[r2SCAN+D3(BJ)] triclinic C₁₄H₁₄N₄O₄ (P1̄), at 2 GPa: minimum optical phonon frequency ω_min at the Γ point (imaginary modes negative) = 87.77 cm⁻¹
[HISS] NiNb2S4Se2 (C2/m), +1.2% shear strain between [001] and [010]: calculated E_gap = 0.00 eV
[GGA-PBEsol] hexagonal CrFe₆Ge₆ (P6/mmm): net spin moment = 0.94 μB/atom
[GGA-PBEsol] tetragonal Mg₃SeTe₂ (I4̄m2): low-frequency dielectric constant = 7.8
[PET-OMAD-S (machine-learned potential)] hexagonal Nb₄GaC₃ (P6₃/mmc): ΔHf = -0.64 eV/atom
[GGA-PBEsol] cubic BaMoSe₃ (Pm3̄m): lattice parameter along the a axis = 4.979 angstrom, mass density = 6.325 g/cm^3, average distance from each atom to its closest neighbor = 2.696 angstrom
[N12-SX] PbFI, ultrathin sheet, +1% uniaxial strain in its plane, at right angles to a shortest lattice vector: conduction band minimum below the vacuum level = 3.78 eV
[rVV10] tetragonal TiFe₂Cd (P4/mmm) (remark: doubtful): incompressibility = 138 GPa